DFT results

| formula | symmetry | system | theory | remark | result |
|---|---|---|---|---|---|
| Ti3CN2 | P21/m, #11 | (1 0 0)-oriented surface, d_slab = 10.5 Å | PBE | - | work function Φ 3.86 eV |
| Hg2Zn2S3Se | P3m1 | - | PET-MAD-S 1.6 (machine-learned potential) | - | lowest q = 0 optical phonon frequency ν_opt (minus sign if imaginary) 21.16 cm^-1 |
| Cs2MoTlF6 | Fm-3m | (110) surface, 13.5 Å film | PBE | - | maximum local spin moment 1.677 μB |
| ordered TaWS2.5Se1.5 | Cm, #8 | neutral missing Se atom (site 3 of 3), 24-atom supercell, referenced to the pure elements | optB88-vdW | doubtful: it includes the strain energy of another functional's geometry | E_f 2.29 eV |
| InTe | P63/mmc, #194 | - | PBE+D3(BJ) | - | unit-cell parameter a 4.314 Å; unit-cell parameter c 17.59 Å |
| YInAl2O6 | R3 | - | MACE-MPA-0 (machine-learned potential) | - | ΔE_mix vs. R32 InAlO3 and R32 YAlO3 -1.142 meV/atom |
| WVSi4 | Cmmm, #65 | (0 1 0)-oriented surface, d_slab = 7.8 Å | PBEsol | - | density of states N(E) averaged over approximately EF ± 0.2 eV 0.657 states/eV per atom |
| WSi2 | - | (001)-oriented film, thickness: approx. 12 Å | PBE | - | unit-cell parameter a 3.229 Å; average nearest-neighbor distance ⟨dNN⟩ 2.575 Å; height difference Δz between the highest and lowest atoms 10.36 Å |